Simulation summary

Crystal  Symmetry  Method  Formation energy [eV/atom]
ScBN2  C2/m  DFT (r2SCAN)  -1.29